First-principles data

formula & symmetry & functional & formation energy per atom [eV/atom] \\
\hline
orthorhombic Zn$_2$SSe & Pmn2$_1$ & GGA-PBEsol & -0.74 \\